Calculations on a C atom (bonded to 3 H and O; C-O 1.43 Å; one of 2 alike) of intact adsorbed Hf(OMe)4 on a-SiO₂ with CH₃ bonded to surface Si at 4.1 groups/nm² (surface coverage 0.69 nm⁻²) with HSE06 ΔSCF on r2SCAN+rVV10 geometries (remark: not checked against measurements; one small patch, and a learned potential made the glass) yield a core-level C 1s binding-energy shift (relative to C bonded to 3 H and O in gaseous Hf(OMe)4) of -0.36 eV.
Calculations on a peroxide defect formed by hole self-trapping (charge state +2) in low-density a-InGaZnO₄ (5.24 g/cm³) (on atoms up to a few Å from a valence-band-edge O atom initially bound to Ga at 1.88 Å, Zn at 1.94 Å and In at 2.01 Å) with HSE06 (relaxed in HSE06) (remark: a learned potential made the glass; not checked against measurements, and a related check on crystals missed; one site in one model) yield an effective correlation energy U of -0.66 eV.
Calculations on the band of the rock of CH3 bonded to Si (the highest in wavenumber of 3 such; 3 modes per cell) at the reacting site after the step O-H* + SiMe3(NMe2) → O-SiMe3* + HNMe2 on hydroxyl-terminated monoclinic HfO₂(1̄11) with 2.3 terminal and 2.3 bridged OH per nm² (cell covering 1.3 square nanometres) with r2SCAN+rVV10 (remark: not checked against measurements; the product may have lower forms) yield an infrared intensity (per cell, field normal to the surface) of 0.5 km/mol.
With r2SCAN+rVV10, we obtain for the reaction Mo(CO)6 → Mo(CO)5* + CO* at a full inhibitor layer of 1,3-dimethylimidazol-2-ylidene (bound by IMe → C5H7N2* + ½ H2; 2.6 per nm²), less one molecule per cell, on bare (110) face of molybdenum (cell footprint 1.54 nm²) (remark: not checked against measurements) a reaction energy (from the separated reactants to the adsorbed products) of -5.26 eV.
With PBEsol, we obtain for H impurity at the (202̄1) symmetric tilt boundary with [12̄10] tilt axis in hexagonal close-packed Ru (solute concentration at the boundary of 1 atom/0.72 nm²) (remark: only its sign in r2SCAN was checked against measurements) a Rice-Wang change in the work of separation per solute atom (negative if embrittling) (solute at its most stable site on either fracture surface) of -0.68 eV.